Task: estimate the rev-vdW-DF2//r2SCAN+rVV10 result for the ligand transfer O* + PCl3 → O-PCl2* + Cl*, which hands Cl to a top Ti atom (originally bonded to 5 O) on (110) face of rutile TiO2 without adsorbates (1.15 nm² cell) (remark: not checked against measurements; its electronic state is in doubt; sensitive to the slab's thickness; the surface has already gained unpaired spins).
Answer: adsorption energy E_ads prior to reaction, with negative values for exothermic adsorption -0.51 eV

Task: estimate the HSE06-D3(BJ)//r2SCAN+rVV10 result for the reaction SiH2Cl2(g) → SiH2Cl* + Cl* (dissociative adsorption; SiH2Cl goes to the N atom and Cl to the Al atom) at two bonded surface atoms (bare Al and bare N) on clean AlN(10-10) (1.23 nm² cell) (remark: not checked against measurements).
Answer: binding energy of the reactant to the surface (negative if bound) -4.26 eV

Q: What does DD-PBE0 on HSE06 geometries give for the (Si(Zr)–Y(Zr)) defect complex in monoclinic zirconia [P21/c, no. 14] (charge 0, spin 1/2, about C1 symmetry, nucleus: Zr with 7 O at 2.05 to 2.27 Å, 2.27 Å from the atom with the most spin) (remark: a lower, rearranged state exists; the isotropic part lacks core polarization)?
A: The ⁹¹Zr dipolar hyperfine term T (A∥ = a_iso + 2T) is 0.39 MHz.

Q: What does PBEsol on r2SCAN geometries give for Fe(V) in vanadium aluminum carbide (V2AlC) [P63/mmc, no. 194]?
A: The atomic magnetic moment of iron is 1.08 Bohr magnetons.

Q: What does one-shot HSE06 on r2SCAN+rVV10 orbitals and geometries give for a free-standing (0001) film of 7 cation layers cut from α (corundum, R-3c) Al2O3 (indexed on a 4.8 × 4.8 × 13.0 Å cell, 2×2 cell, bare, doped with 2 N for O and 1 O vacancy per 78 Å² cell, dopants in the middle layers) (remark: not checked against measurements; the k-mesh can miss a band edge)?
A: The mean IE of the two faces is 5.90 eV, the E_vac − E_CBM averaged over both faces is 1.97 eV and the theoretical bandgap energy (counting any surface states) is 3.9 eV.

Task: estimate the DFT-PBEsol result for the step along [0-11] (that of faces tilted towards (100)) on the (211) surface of W [Im-3m] (unreconstructed, one layer high, from the vicinal (411) surface with terraces 4.6 Å wide, for the W atom with 7 neighbours within 3.28 Å).
Answer: z − z_bulk (z along the outward normal of the vicinal surface) -0.20 Å, mean bond strain with respect to the bulk crystal -3.2 % and centre of the occupied d band (εd − EF) -2.13 eV

Q: What does HSE06 ΔSCF on r2SCAN+rVV10 geometries give for a Si atom (in a molecule with no bond to the surface; bonded to 3 H and N) of intact adsorbed SiH3(NiPr2) on amorphous InGaZnO4 bearing 6.9 OH groups per square nanometer (coverage 0.86 per nm²) (remark: its lab check passed, but had no case like this; one small patch, and a learned potential made the glass; the surface is metastable, as it has a lower form)?
A: The Si 2p3/2 binding energy (referenced to the vacuum level of the adsorbate-free surface, calibrated to one measured line) is 105.77 eV.

Task: estimate the DFT-r2SCAN result for an O atom (bonded to 2 In and 1 Ga; to 3 In and 1 Ga without the defect; 3.33 Å from the defect) at an O vacancy with one H 4.1 Å away (charge -1; as H on metal; the missing O was bonded to 3 In and 1 Ga; the metals nearest to the vacant site are In at 1.6 Å, In at 1.7 Å, In at 2.5 Å, In at 3.3 Å and In at 3.4 Å) in amorphous phase of In-Ga-Zn-O with 4:1:1 cation stoichiometry (remark: such values missed their lab check; a learned potential made the glass; it may ionize in a larger cell; metals trap two of the electrons, and in HSE06 such forms are almost never as stable as charge +1).
Answer: ¹⁷O NMR quadrupolar coupling parameter C_Q -2.90 MHz and quadrupolar asymmetry 0.66

Task: estimate the ωB97X-D3(BJ) result for the transition state of the gas-phase abstraction Rh(EtCp)(chd) + Br → Rh(cyclo[CH2CHCHCHCHCH])(EtCp) + HBr (doublet path; chd: 1,3-cyclohexadiene).
Answer: r(C–H) for the bond being broken 1.44 Å, Mayer bond order of the scissile carbon–hydrogen bond 0.39, d(Br–H) of the forming bond 1.62 Å and Mayer bond order between the bond-forming Br and H atoms 0.60

Q: What does DFT-HSE06 give for C replacing O, plus added H, near the interface of an amorphous Al2O3 layer on amorphous InGaZnO4 (3.5 Å into the amorphous InGaZnO4 from interface 2) (remark: one site in one model; shallow levels aren't counted; the passivant doesn't stay bonded at the defect; includes a wider rearrangement of the stack)?
A: The thermodynamically stable charge state with EF at the valence band maximum of amorphous InGaZnO4 is 7 e and the defect charge state with the Fermi level at the conduction band edge of amorphous InGaZnO4 is 5 e.

Q: What does ωB97X-D3(BJ) give for the reactant complex (RC) of the protolysis AlCl2F(g) + HCl(g) → AlCl3(g) + HF(g) (singlet)?
A: The Al-F bond length (bond that breaks during the reaction) is 1.66 Å, the Mayer bond order for the aluminum–fluorine bond that undergoes cleavage in the reaction is 1.08, the H-Cl bond length (bond that breaks during the reaction) is 1.29 Å, the Mayer bond order for the hydrogen–chlorine bond that undergoes cleavage in the reaction is 0.93, the aluminum–chlorine distance for the bond that the reaction forms is 2.49 Å and the Mayer bond order of the Al–Cl bond formed in the reaction is 0.41.

Q: What does binary-encounter-Bethe (BEB) theory on G0W0 levels//ωB97X-D3(BJ) give for gaseous As(OMe)3 (name: trimethoxyarsine) (remark: not checked against measurements)?
A: The σ_ion (total, electron impact, 10 eV) is 0.0133 Å², the σ_ion (total, electron impact, 12 eV) is 0.498 Å², the σ_ion (total, electron impact, 15 eV) is 2.01 Å², the σ_ion (total, electron impact, 20 eV) is 5.68 Å², the σ_ion (total, electron impact, 30 eV) is 11.4 Å² and the σ_ion (total, electron impact, 50 eV) is 16.5 Å².

Q: What does G0W0@ωB97X-D3(BJ)//ωB97X-D3(BJ) give for gaseous Ru(CO)4(NH3) (name: amminetetracarbonylruthenium) (remark: not checked against measurements)?
A: The binding energy of occupied level 7 counted down from the HOMO, degenerate levels counted once is 18.4 eV, the binding energy of occupied level 8 counted down from the HOMO, degenerate levels counted once is 18.5 eV, the binding energy of occupied level 9 counted down from the HOMO, degenerate levels counted once is 29.6 eV and the binding energy of occupied level 10 counted down from the HOMO, degenerate levels counted once is 34.1 eV.

Q: What does LAK on r2SCAN geometries give for the nearest metal to an H on metal at interstitial H (charge -1) in amorphous indium-zinc oxide (2:1 In:Zn) (remark: such values missed their lab check; a learned potential made the glass; some sites may ionize in a larger cell; some sites include a lasting rearrangement of the glass; most sites probably have a lower form)?
A: The average absolute value of e²qQ/h (C_Q) for ⁶⁷Zn at 16 such sites occupied by zinc is 19.3 MHz, the minimum magnitude of the ⁶⁷Zn quadrupolar coupling constant C_Q over 16 sites where that atom is Zn is 9.7 MHz, the highest absolute value of C_Q(⁶⁷Zn) across 16 Zn-occupied sites is 27.1 MHz, the standard deviation (1σ) of the magnitude of the ⁶⁷Zn quadrupolar coupling constant C_Q over 16 Zn sites is 4.3 MHz, the average absolute quadrupolar coupling constant C_Q of Zn-67, 11 sites bonded to 3 O and 1 H is 19.7 MHz and the average absolute quadrupolar coupling constant C_Q of Zn-67, 4 sites bonded to 4 O and 1 H is 17.7 MHz.

Q: What does ωB97M-V//ωB97X-D3(BJ) give for gaseous SbCl(NEtMe) (name: chloro(ethylmethylamido)antimony) (remark: not checked against measurements)?
A: The adiabatic electron affinity EA_ad is 1.57 eV.

Q: What does rev-vdW-DF2 give for an ordered monolayer of the amine C18H39N (R-NH2 → RNH2*, R = octadecyl) on unfunctionalized RuO2(110) (2.55 molecules per nm², 1 per cell) (remark: not checked against measurements; r2SCAN+rVV10's magnetism here may be an artefact)?
A: The bare-surface work function Φ0 is 5.67 eV.